Calculated properties

Ru2Rh3Pt2 (C2/m) by DFT (r2SCAN) => bulk modulus 296 GPa
C10H11NO2 (P-1) by r2SCAN+rVV10 => bulk modulus 15 GPa
La9Ru4In5 (I4/mmm) by DFT (r2SCAN) => bulk modulus 54 GPa
MnCo3Ga4 (P4/mmm) by DFT (r2SCAN) => bulk modulus 146 GPa